First-principles data

Within r2SCAN+rVV10, vacancy-compensated La-doped Zn₀.₆₇Mg₀.₃₃O in the layered hexagonal phase, kept flat, with 4.17% La and 2.08% vacancies per cation site (stress-free, Zn₂₉Mg₁₆La₂O₄₈ SQS supercell, one configuration) is found to have an effective coordination number of oxygen of 4.4 and an average length of bonds to O of 2.039 angstrom.

polar orthorhombic (Pca21) Hf₀.₅Zr₀.₅O₂ with Er on 6.25% of the cation sites and compensating vacancies on 1.56% of the O sites (εxx = εyy = 0% referred to the polar phase's (001) plane, this phase's own lowest-energy orientation, one SQS realization, Hf₁₅Zr₁₅Er₂O₆₃) was studied in r2SCAN+rVV10, where its effective coordination number of oxygen equals 3.4 and its average length of bonds to O equals 2.140 angstrom.

Within r2SCAN+rVV10, Ti-doped t-Hf₀.₇₅Zr₀.₂₅O₂ (P42/nmc, 3.12% Ti on cation sites) (stress-free, Hf₂₃Zr₈TiO₆₄ SQS supercell, one configuration) is found to have an effective coordination number of oxygen of 3.2 and an average length of bonds to O of 2.130 angstrom.

Within r2SCAN+rVV10, rock salt Al0.67Sc0.33N with C on 2.08% of the anion sites and O on 2.08% of the anion sites (stress-free, Al₃₂Sc₁₆CN₄₆O SQS supercell, one configuration) is found to have an effective coordination number of oxygen of 5.1, an average length of bonds to O of 2.129 angstrom, an effective coordination number of carbon of 5.8 and an average length of bonds to C of 2.091 angstrom.

antipolar orthorhombic Pbca Hf₀.₂₅Zr₀.₇₅O₂ with a magnesium cation fraction of 6.25% and a compensating oxygen-vacancy concentration of 3.12% of O sites (stress-free, Zr₂₃Hf₇Mg₂O₆₂ SQS supercell, one configuration) was studied in r2SCAN+rVV10, where its effective coordination number of oxygen equals 3.4 and its average length of bonds to O equals 2.137 angstrom.

Within r2SCAN+rVV10, HfO₂:Mg,Mo (3.12 and 3.12 cat%, respectively) in the monoclinic P21/c phase (stress-free, Hf₃₀MgMoO₆₄ SQS supercell, one configuration) is found to have an effective coordination number of oxygen of 3.4 and an average length of bonds to O of 2.116 angstrom.

monoclinic Hf₀.₅Zr₀.₅O₂ of space group P21/c doped with Sc at a 6.25% cation-site fraction and Cl at a 3.12% anion-site fraction (stress-free, Hf₁₅Zr₁₅Sc₂O₆₂Cl₂ SQS supercell, one configuration) was studied in r2SCAN+rVV10, where its effective coordination number of oxygen equals 3.4, its average length of bonds to O equals 2.137 angstrom, its effective coordination number of chlorine equals 3.3 and its average length of bonds to Cl equals 2.529 angstrom.